Simulation summary

1. a Si vacancy near the interface of HfO2/SiO2 on Si(001), 4.4 Å into the Si from interface 1, the upper (001) face of Si against SiO2, at a site bonded to 4 Si: r2SCAN meta-GGA (remark: one site in one model; a metastable level in HSE06; the defect moves or rebonds away from this site; a nearby site is lower; a lower state of another sort isn't counted; not converged with the cell's size; the same calculation in HSE06 missed its lab check) ε(+2/+1) − E_VBM, Si 0.10 eV